Calculated properties

Ca4MgS5 in Immm, neutral Ca interstitial, 30-atom cell, from the pure elements by r²SCAN -> E_f 2.34 eV
Y₆P₅As in #12, neutral point defect V(P) (site 1 of 3), 36-atom simulation cell, with respect to the elemental phases by r²SCAN+D3(BJ)-ATM -> E_f 3.69 eV
Ti2MnPt2CuAl2 in P-4m2, neutral Pt vacancy (site 2 of 2), 32-atom cell, from the pure elements by r²SCAN+SOC -> E_f 3.04 eV
In₂GaAl₄As₇ in #160, neutral point defect Gaᵢ, 42-atom simulation cell, with respect to the elemental phases by GGA-PBEsol (remark: doubtful: it relaxed to a cell whose proportions differ from the given one's by over 8%) -> E_f 2.29 eV
Ga₃AlNAs₃ in #25, neutral point defect V(As) (site 2 of 3), 32-atom simulation cell, with respect to the elemental phases by mBEEF (remark: doubtful: it includes the strain energy of another functional's geometry) -> E_f 2.57 eV
La2Ir2Ni in C2/m, neutral Ir vacancy, 30-atom cell, from the pure elements by optB88-vdW (remark: doubtful: it includes the strain energy of another functional's geometry) -> E_f 2.06 eV
LaYP₂ in #123, neutral point defect V(P) (next to 2 La and 4 Y), 32-atom simulation cell, with respect to the elemental phases by r²SCAN -> E_f 3.44 eV
Co₄AsSb₃ in #25, neutral point defect Co(Sb) (site 2 of 3), 32-atom simulation cell, with respect to the elemental phases by PET-OMat-S (machine-learned potential) -> E_f 1.97 eV
V₂WSi₆ in #21, neutral point defect Va(W), 36-atom simulation cell, with respect to the elemental phases by r²SCAN -> E_f 2.96 eV
K₂HfTaO₆ in #225, neutral point defect V(Hf), 40-atom simulation cell, with respect to the elemental phases by r²SCAN+D3(BJ)-ATM -> E_f 19.81 eV
Sr₄SbBr₅ in #12, neutral point defect V(Sr) (next to 4 Br and 2 Sb), 30-atom simulation cell, with respect to the elemental phases by PBEsol+D3(BJ) (remark: doubtful: it includes the strain energy of another functional's geometry) -> E_f 4.52 eV
HfPt₃S₃Se₅ in #8, neutral point defect V(Se) (site 2 of 5), 24-atom simulation cell, with respect to the elemental phases by MS0 (remark: doubtful: it includes the strain energy of another functional's geometry) -> E_f 1.71 eV